At the B2GP-PLYP-D3(BJ)//ωB97X-D3(BJ) level, dissociative electron attachment to gas-phase Ir(NO) giving Ir⁻ + NO (remark: not checked against measurements; includes a large, rough spin-orbit shift) shows a thermochemical threshold Eth(0 K) of 1.90 eV.
At the HSE06-D3(BJ)//r²SCAN+rVV10 level, the reaction O-H* + Ru(dmpd)2 → O-Ru(dmpd)* + Hdmpd (Ru(dmpd)2 = bis(2,4-dimethylpentadienyl)ruthenium) at a full inhibitor layer of acetic acid (bound by AcOH + OH* → C2H3O2* + H2O; 3.4 per nm²) on amorphous SiO2 with 4.1×10¹⁴ OH/cm² (1.45 nm² supercell) (remark: not checked against measurements; one patch of a glass that a learned potential made; the slab has a lower form) shows a reaction energy from the separated reactants to the adsorbed products of 0.42 eV and an energy of the separated products relative to the separated reactants of 0.59 eV.
According to PBEsol on r²SCAN geometries, a single interstitial W atom in a-Ti42C17N41 (starting positions at the largest voids, after relaxation, mean over sites) (remark: not checked against measurements; a learned potential made the glass; the glass settled further at some sites) has a solution energy relative to bulk W of 0.44 eV.
At the PBEsol at r²SCAN's lattice level, the Cu-H pair (Cu_Zn–H_i) in wurtzite zinc monoxide [P63mc] (charge +1, Cs symmetry, local vibrational mode: the highest of 4, mainly a stretch of O-H) shows a ν_harm of 3363 cm-1.
At the HSE06 on r²SCAN+rVV10 geometries level, a free-standing (001) film of 6 cation layers cut from tetragonal (P42/nmc) ZrO2 (indexed on a 3.6 × 3.6 × 5.2 Å cell, with 2 HF taken up on each face per 26 Å² cell) (remark: not checked against measurements; it may have no barrier to the lower form; only metastable) shows an E_surf (mean of both faces, relative to the crystal and free HF at 0 K) of -0.46 J/m², a ΔE vs. bulk m-phase (P21/c) and free HF at 0 K of -28.7 meV per cation and an energy of adsorption on the initially bare film, per HF (negative when energetically favoured) of -1.399 eV.
At the RPBE//r²SCAN+rVV10 level, FC6H4NH2 adsorbed on bare Cu(111) (0.88 nm² cell) (remark: not checked against measurements) shows a non-dissociative adsorption energy (negative if bound) of 0.42 eV.
At the r2SCAN level, an O atom (bonded to 2 In, 1 Ga and 1 Zn at 1.93 to 2.18 Å) in amorphous In-Ga-Zn oxide (In:Ga:Zn = 4:2:3) (defect-free, quenched sample 1) (remark: such values missed their lab check; a learned potential made the glass) shows a ¹⁷O C_Q of 2.68 MHz and an EFG asymmetry parameter η of 0.30.
At the B2GP-PLYP-D3(BJ)//ωB97X-D3(BJ) level, gaseous Rh(O2CH)2⁻ (singlet, anion of: bis(formato)rhodium) shows a singlet–triplet splitting ΔEST (triplet minus singlet, no ZPE) of 0.14 eV.